Ba2CoNpO6 in #225, Np-237 Mossbauer data | DFT (r2SCAN) | Np Mössbauer shift δ (w.r.t. NpAl2): -59 mm/s
CdNpO6Rh in #163, Np-237 Mossbauer data | DFT (r2SCAN) | Np Mössbauer shift δ (w.r.t. NpAl2): -59 mm/s